Within vdW-DF-cx, Mn₂Cl₂BrI in No. 8 is found to have a largest local spin magnetic moment μ_spin of 4.488 μB.

Within TM, MgScCrS₄ in No. 74 is found to have a largest local spin magnetic moment μ_spin of 2.906 μB.

Gd₃CoAlS₇ in No. 173 was studied in PBEsol+SOC (remark: doubtful), where its largest local spin magnetic moment μ_spin equals 6.732 μB and its maximum absolute site-resolved orbital moment m_orb equals 0.073 μB.

Within r2SCAN, Ti₂VO₆ in No. 58 is found to have a largest local spin magnetic moment μ_spin of 0.793 μB.

Within PBEsol, Al substituting for Ge in K2MnGeF6 in R-3 (1 in 4) is found to have a largest local spin magnetic moment μ_spin of 4.269 μB.

Within PBEsol, the (010) surface of CuHgO₂ in No. 12 (9.0 Å thick film) is found to have a largest local spin magnetic moment μ_spin of 0.446 μB.

Within HSE06+D3(BJ), a 2D form of Hf₃VS₂Se₆ in No. 8 (1-layer) is found to have a largest local spin magnetic moment μ_spin of 1.181 μB.

chromium dioxide in No. 62 was studied in M06-SX, where its largest local spin magnetic moment μ_spin equals 2.335 μB.

The (010) surface of TiVO₄ in No. 26 (8.7 Å thick film) was studied in r2SCAN, where its largest local spin magnetic moment μ_spin equals 0.786 μB.

The (100) surface of KGdTe4 in P4/nbm (6.7 Å film) was studied in HSE06, where its largest local spin magnetic moment μ_spin equals 7.095 μB.

Within WC, the (11-20) surface of copper chromium disulfide in No. 160 (5.2 Å thick film) is found to have a largest local spin magnetic moment μ_spin of 3.107 μB.

Within WC, MgCoO₃ in No. 148 is found to have a largest local spin magnetic moment μ_spin of 0.725 μB.

Within HSE06, the (11-20) surface of MnPbTeO6 in P312 (7.7 Å film) (remark: not the ground state) is found to have a largest local spin magnetic moment μ_spin of 2.725 μB.

The (010) surface of Rb₄IrO₄ in No. 12 (6.5 Å thick film) was studied in HSE03, where its largest local spin magnetic moment μ_spin equals 1.392 μB.

LiLa₂FeO₆ in No. 148 was studied in AM05 (remark: not the ground state), where its largest local spin magnetic moment μ_spin equals 2.269 μB.

A neutral antimony vacancy (4-fold site) in K₂NaInSb₂ in No. 64 (24-atom supercell) was studied in r2SCAN, where its largest local spin magnetic moment μ_spin equals 0.114 μB.

Within r2SCAN, the (001) surface of TlFeBr₄ in No. 52 (5.1 Å thick film) (remark: not the ground state) is found to have a largest local spin magnetic moment μ_spin of 3.856 μB.

The (010) surface of double perovskite La₂ZnIrO₆ (11.5 Å thick film) was studied in HSE06 (remark: doubtful: two programs disagree under PBEsol), where its largest local spin magnetic moment μ_spin equals 0.566 μB.

The (11-20) surface of FeCo4Ni3 in R3m (3.7 Å film) was studied in r2SCAN, where its largest local spin magnetic moment μ_spin equals 3.213 μB.

Within r2SCAN, the (0001) surface of rhombohedral neodymium oxyfluoride (6.5 Å thick film) is found to have a largest local spin magnetic moment μ_spin of 2.918 μB.

BaRuO4F in C2/m was studied in r2SCAN, where its largest local spin magnetic moment μ_spin equals 0.451 μB.

CaMnF5 in C2/c was studied in PBEsol (remark: not the ground state), where its largest local spin magnetic moment μ_spin equals 3.310 μB.

Within HISS, potassium hexafluoroiridate(V) in No. 166 is found to have a largest local spin magnetic moment μ_spin of 1.191 μB.

Within LDA, YFeF₆ in No. 12 is found to have a largest local spin magnetic moment μ_spin of 4.285 μB.